r²SCAN+rVV10 run on rhombohedral Cd2Ca3As2Se2 [No. 166], neutral V_{Se} defect finished: vacancy-induced change in total magnetic moment = 0.00 Bohr magnetons
r2SCAN run on trigonal CuRa4AsS3 [No. 164], neutral V_{S} defect finished: vacancy-induced change in total magnetic moment = 0.96 Bohr magnetons
HSE06+D3 run on orthorhombic AlLuTe3 [No. 58], neutral V_{Te} defect finished: vacancy-induced change in total magnetic moment = 0.00 Bohr magnetons
r2SCAN run on LaIn5(BO3)6 [P-3], neutral O vacancy finished: vacancy-induced change in total magnetic moment = 0.00 Bohr magnetons
r²SCAN+rVV10 run on rhombohedral Zn2Ca2As2S [No. 166], neutral V_{S} defect finished: vacancy-induced change in total magnetic moment = 0.00 Bohr magnetons
r²SCAN+U run on Sr(VO)2(AsO4)2 [P212121], neutral As vacancy finished: vacancy-induced change in total magnetic moment = 5 Bohr magnetons
r²SCAN+rVV10 run on tetragonal BiAu2La4 [No. 122], neutral V_{Bi} defect finished: vacancy-induced change in total magnetic moment = 0.00 Bohr magnetons
r2SCAN run on tetragonal Be2CaN2 [No. 140], neutral V_{N} defect finished: vacancy-induced change in total magnetic moment = 1 Bohr magnetons
r2SCAN run on orthorhombic Sc6BiSe4 [No. 63], neutral V_{Se} defect finished: vacancy-induced change in total magnetic moment = 1.89 Bohr magnetons
r2SCAN run on Sr2NiO4 [I4/mmm], neutral O vacancy finished: vacancy-induced change in total magnetic moment = -1.6 Bohr magnetons
r2SCAN run on trigonal TaIn2ScO6 [No. 149], neutral V_{In} defect finished: vacancy-induced change in total magnetic moment = 0.00 Bohr magnetons
r2SCAN run on Cs2AgVTeS3 [Cc], neutral Ag vacancy finished: vacancy-induced change in total magnetic moment = 1 Bohr magnetons
r2SCAN run on hexagonal LaB7C3N4 [No. 176], neutral V_{N} defect finished: vacancy-induced change in total magnetic moment = 1 Bohr magnetons
r2SCAN run on cubic Ta2Hf7N9 [No. 225], neutral V_{N} defect finished: vacancy-induced change in total magnetic moment = 0.00 Bohr magnetons
r2SCAN run on tetragonal Pt8Ce [No. 139], neutral V_{Pt} defect finished: vacancy-induced change in total magnetic moment = 0.00 Bohr magnetons
r²SCAN+rVV10 run on orthorhombic SnZnAg2Te2S2 [No. 42], neutral V_{Ag} defect finished: vacancy-induced change in total magnetic moment = 0.00 Bohr magnetons